Computed values

HSE06 on r2SCAN geometries predicts that an O atom (bonded to 2 In, 1 Ga and 1 Zn; 3.76 Å from the defect) at an O vacancy holding one H (charge +1; as H on metal; the missing O was bonded to 1 In, 1 Ga and 2 Zn; nearest metals Ga at 1.9 Å, Zn at 2.1 Å, Zn at 2.5 Å, In at 2.6 Å and Ga at 3.5 Å) in amorphous InGaZnO4 (cooled at 3 K/ps) (remark: such values missed their lab check; a learned potential made the glass) has a quadrupole coupling C_Q of ¹⁷O of -3.40 MHz.